Simulation summary

According to r2SCAN, tetragonal PdNi2Ge (space group P4/mmm) has a calculated energy gap of 0.00 eV.
According to r²SCAN+rVV10, C6H12O14P2Zn (space group P-1) has an elastic tensor component C45 of -3.8 GPa, an elastic tensor component C46 of -2.4 GPa and an elastic tensor component C56 of 5.4 GPa.